Simulation summary

1. Fe2TiGa (Fm-3m): r2SCAN density 7.19 g/cm³, energy above competing phases 103 meV/atom, cohesive energy 4.40 eV/atom, states at Fermi level 1.41 per eV per atom
2. Zr7N8 (Cmcm): r2SCAN density 6.53 g/cm³, cohesive energy 7.04 eV/atom, states at Fermi level 0.198 per eV per atom
3. SrBeBiH (R-3m): r2SCAN density 6.09 g/cm³, cohesive energy 3.10 eV/atom
4. MnP-type RhSb: r2SCAN density 10.01 g/cm³, energy above competing phases -54 meV/atom, cohesive energy 4.52 eV/atom, states at Fermi level 0.37 per eV per atom [experimental value: density 10.27 g/cm³ (MnP type, bracketed value, consistent with X-ray cell)]